Calculated properties

With r²SCANh, we obtain for BaBiO5N (space group Cm) a computed least direct gap of 3.41 eV, a density of 5.53 g/cm³ and an energy above competing phases of -19 meV/atom.
With r²SCAN+U, Reuss's bound at 300 K, we obtain for MnMgO3 (space group R-3) a Reuss bulk modulus at 300 K by r2SCAN+U of 171.7 GPa.